DFT results

compound & space group & case & functional & remark & net magnetic moment μ [μB per atom] \\
\hline
Cu$_4$YLaO$_8$ & I-4 & - & HSE06 & - & 0.1 \\
Zn$_6$MnMg & Amm2 & - & GGA-PBEsol & - & 0.3 \\
Pt$_2$Fe$_2$V & - & (001)-oriented film, thickness ≈ 8 Å, indexed as {110} in the underlying tetragonal cell, Pd substituted for the outermost Pt & GGA-PBEsol & doubtful & 0.8 \\
PtFe$_2$Ni$_3$ & P1 & - & BEEF-vdW & - & 1.3 \\
Ni$_6$PdPt$_2$ & P4$_2$/mnm & - & GGA-PBEsol & - & 0.6 \\
Co$_9$NbTa$_2$ (0001) & R-3m & 6.2-Å-thick slab & GGA-PBEsol & - & 0.6 \\
TiMnRhCo & F-43m & (110) surface, 4.2 Å film & BEEF-vdW & - & 1.0 \\
Ni$_2$TaP$_2$ & - & (11-20)-oriented film, film thickness ~15 Å, plane indexed on the ordered lattice, Co replacing the outermost Ni atoms & r²SCAN & - & 0.2 \\